Calculated properties

With PET-OMat-S (machine-learned potential), we obtain for ordered Hg0.5Cd0.5S0.5Te0.5 (R3m) (-2% isotropic strain within the (0001) plane) (remark: without LO-TO splitting) a highest optical phonon frequency at Γ of 245 cm⁻¹. With DFT-HSE06, we obtain for α-niobium dioxide (I4_1/a) (+1.2% [001]/[110] shear strain) (remark: without LO-TO splitting) a highest optical phonon frequency at Γ of 834 cm⁻¹. With SevenNet-0 (machine-learned potential), we obtain for MgY2Ni9 (R3m) (remark: without LO-TO splitting) a highest optical phonon frequency at Γ of 312 cm⁻¹. Calculations on Fe6Co2PtNi (P4mm) with EAM (force field) (remark: doubtful: it relaxed to a cell whose proportions differ from the given one's by over 8%; without LO-TO splitting) yield a highest optical phonon frequency at Γ of 285 cm⁻¹.